First-principles data

1. Cu (111), bare, reaction [C2H3O2]* + Ru(EtCp)2 → EtCp* + [C2H3O2]Ru(EtCp)* (Ru(EtCp)2 = bis(ethylcyclopentadienyl)ruthenium) at a full inhibitor layer of acetic acid (bound by AcOH → C2H3O2* + ½ H2; 6.7 per nm²), cell footprint 1.48 nm²: optB88-vdW//r2SCAN+rVV10 (remark: not checked against measurements; a surface atom is drawn up, over an unknown barrier; from a constrained structure, not a true saddle) transition-state energy referenced to the reactants at infinite separation 3.62 eV, reaction barrier from the adsorbed state 4.28 eV
2. bare Ru(0001), reaction Hf(MeCp)2Me(OMe) → Hf(MeCp)2(OMe)* + Me* (Hf(MeCp)2Me(OMe) = methoxo(methyl)bis(methylcyclopentadienyl)hafnium) at a full inhibitor layer of 3-hexyne (bound by hexyne → C6H9* + ½ H2; 3.2 per nm²), 1.57 nm² cell: rev-vdW-DF2//r2SCAN+rVV10 (remark: not checked against measurements; an unconfirmed saddle) transition-state energy referenced to the reactants at infinite separation 1.89 eV, reaction barrier from the adsorbed state 2.53 eV, shift of the transition-state energy by the inhibitor, inhibited less uninhibited surface, each at its best site 3.09 eV